Simulation summary

Crystal  Symmetry  System  Functional  Remark  Result  lab value
GeAsSe  Pnna  interstitial P  r2SCAN+rVV10 with HSE06 band edges  a lower state may be missing; the guest may have taken a host atom's site; a charge may not be stable  (1+/0) CTL above the VBM 0.83 eV  -
rock-salt PbS  -  point defect In_Pb  r2SCAN+rVV10 with HSE06 band edges  spin-orbit coupling matters here, and is left out; a charge may not be stable; this method missed its lab check  (1+/1−) CTL above the VBM 0.73 eV; (1+/1−) CTL below the CBM 0.07 eV  -
Al7BN8  Cm, no. 8  point defect Re_Al, an ordered alloy, on the 4b site with 4 N neighbours at a mean 1.90 Å  DD-RSH-CAM  spin-orbit coupling matters here, and is left out; less sure for a partly filled d or f shell  (4+/3+) CTL above the VBM 0.92 eV; (4+/3+) CTL below the CBM 4.97 eV; (3+/2+) CTL above the VBM 1.82 eV; (3+/2+) CTL below the CBM 4.08 eV; (2+/1+) CTL above the VBM 3.08 eV; (2+/1+) CTL below the CBM 2.81 eV  -
ZnO  -  Na_Zn–S_O pair, in its lowest form at each charge  r²SCAN  the pair may not be bound; its two charges lie on unlike sites or axes; one charge would lose its carrier to a band; not checked against measurements  (1+/1−) CTL above the VBM -0.04 eV; pressure dependence of the (+1/-1) level above E_V, d(E_T − E_V)/dP -10 meV/GPa; d[E_C − ε(+1/-1)]/dP 20 meV/GPa  -
ordered Mg0.75Cd0.25Te  P-43m, no. 215  point defect Ta_Mg, an ordered alloy  r2SCAN+rVV10 with HSE06 band edges  spin-orbit coupling matters here, and is left out; less sure for a partly filled d or f shell; an unsure finite-size correction; the host's gap may be too narrow  (3+/2+) CTL above the VBM 0.34 eV; (3+/2+) CTL below the CBM 2.42 eV  -
HfZrO4  Cmmm  Gd on Hf's site  HSE  a lower state may be missing; the host's gap may be too narrow; not checked against measurements; 4f levels left out  (1+/1−) CTL above the VBM 0.45 eV; (1+/1−) CTL below the CBM 4.91 eV  -
InAlP2  P-4m2  K on Al's site  HSE  -  (1−/2−) CTL above the VBM 1.09 eV; (1−/2−) CTL below the CBM 1.18 eV  -
hafnon (HfSiO4)  -  point defect Zr_Si  r2SCAN with HSE06 band edges  less sure for a partly filled d or f shell; the carriers may be the host's own; a charge may not be stable; the host's gap may be too narrow  (0/2−) CTL above the VBM 6.50 eV; (0/2−) CTL below the CBM 0.75 eV  -
ZnSe  -  point defect P_Se, net spin 0 μB at charge +1 and 1 μB at charge 0  r²SCAN  one charge would lose its carrier to a band; this method missed its lab check  (1+/0) CTL above the VBM -0.46 eV; donor ionization energy (1+/0) 2.34 eV  -
Si on W's site beside a vacancy of S in free-standing monolayer 2H-WS2  -  -  r2SCAN+rVV10  such values missed their lab check  (1−/2−) CTL above the VBM 2.50 eV; (1−/2−) CTL below the CBM -0.53 eV; defect level ε(-1/-2) with respect to the vacuum level -3.45 eV  -
interstitial B inside the layer in free-standing monolayer 1T-HfS2  -  -  HSE  a charge is only barely stable; such values missed their lab check  acceptor ionization energy (0/1−) 2.07 eV; (0/1−) CTL below the CBM 0.11 eV; defect level ε(0/-1) with respect to the vacuum level -4.99 eV  -
GaAs  -  Te_As–v_Ga pair, net spin 2 μB at charge 0 and 1 μB at charge -1  HISS  this method missed its lab check  acceptor ionization energy (0/1−) 0.42 eV; (0/1−) CTL below the CBM 1.30 eV  -
Si2CN4  Aea2, no. 41  point defect Mg_C  HSE  the host's gap may be too narrow  (3+/2+) CTL above the VBM 1.62 eV; (3+/2+) CTL below the CBM 4.17 eV; (2+/1+) CTL above the VBM 2.42 eV; (2+/1+) CTL below the CBM 3.37 eV; (1−/2−) CTL above the VBM 3.35 eV; (1−/2−) CTL below the CBM 2.43 eV  -
ζ-Nb2O5  -  point defect Br_O, on the 4e site with 2 Nb neighbours at a mean 1.93 Å  DD-RSH-CAM  an unsure finite-size correction; this method missed its lab check  (7+/1+) CTL above the VBM 1.84 eV; (7+/1+) CTL below the CBM 2.98 eV  -
4H-SiC  P63mc, no. 186  B_C–v_Si pair, on the hexagonal site of Si and the quasi-cubic site of C, net spin 1 μB at charge +2 and 0 μB at charge +1, in a metastable form at charge +1  DD-r2SCAN  it has rearranged away from the named sites; a lower state was found; one charge is never the lowest (negative U); the same atoms are lower as another defect  (2+/1+) CTL above the VBM 1.51 eV; (2+/1+) CTL below the CBM 2.00 eV  -
tetragonal PbTiO<sub>3</sub>  -  K replacing Ti  G0W0 from r2SCAN + r2SCAN relaxation energies  the host's gap is unsure; the carriers probably lie mostly on the host's atoms; not converged with the cell's size; not checked against measurements  (1−/3−) CTL above the VBM 0.59 eV  -
rhombohedral YOF  R-3m  interstitial C  r2SCAN with HSE06 band edges  a lower state may be missing; an unsure finite-size correction; the host's gap may be too narrow  (2−/4−) CTL above the VBM 5.67 eV; (2−/4−) CTL below the CBM 0.96 eV  -
MgO  -  point defect Fe_Mg, net spin 4 μB at charge +2 and 5 μB at charge +1  HSE  -  (2+/1+) CTL above the VBM 0.23 eV; (2+/1+) CTL below the CBM 6.31 eV  MgO (Fm-3m): defect level below the conduction band 3.31 eV (for Fe, donor, Fe2+/Fe3+ on Mg site, thermal ionisation, bulk), defect level below the conduction band 3.3 eV (single crystal, for Fe, donor, Fe2+/Fe3+ on Mg site, high-temperature conductivity)
InGaZnO4  P2/m, no. 10  Sn_Ga–v_In pair, with its cations ordered, on the In site with 6 O neighbours at a mean 2.19 Å, net spin 2 μB at charge 0 and 1 μB at charge -1  HISS  one charge is never the lowest (negative U); the same atoms are lower as another defect; this method missed its lab check  acceptor ionization energy (0/1−) 1.61 eV; (0/1−) CTL below the CBM 2.43 eV  -
ZrSiO4  I41/amd  Au on Zr's site  HSE  spin-orbit coupling matters here, and is left out; less sure for a partly filled d or f shell; a charge may not be stable; the host's gap may be too narrow  (1+/0) CTL above the VBM 0.68 eV; donor ionization energy (1+/0) 5.77 eV  -
rhombohedral LaAlO3  R-3c  Co on Al's site, net spin 0 μB at charge 0 and 1 μB at charge -1, in a metastable form at charge -1  DD-r2SCAN  a lower electronic state was found  acceptor ionization energy (0/1−) 3.44 eV; (0/1−) CTL below the CBM 2.80 eV  -
antiferrodistortive SrTiO3  -  point defect Zn_Ti, net spin 0 μB at charge 0 and 1 μB at charge -1  HISS  one charge is never the lowest (negative U); depends on the cell's size; may include a distortion of the host itself; this method missed its lab check  acceptor ionization energy (0/1−) 1.71 eV; (0/1−) CTL below the CBM 2.34 eV  -
zinc-blende GaSb  F-43m  Ag on Ga's site  DD-RSH-CAM  an unsure finite-size correction; spin-orbit coupling matters here, and is left out; may be too deep; less sure for a partly filled d or f shell; a charge may not be stable  acceptor ionization energy (0/1−) 0.24 eV; (0/1−) CTL below the CBM 0.77 eV; (1−/2−) CTL above the VBM 0.46 eV; (1−/2−) CTL below the CBM 0.55 eV  -
m-ZrO2  -  Ge_Zr–Si_Zr pair, in its lowest form at each charge  DD-r2SCAN  its two charges lie on unlike sites or axes; not checked against measurements  (0/2−) CTL above the VBM 4.28 eV; pressure dependence of the (0/-2) level above E_V, d(E_T − E_V)/dP 61 meV/GPa; d[E_C − ε(0/-2)]/dP -59 meV/GPa  -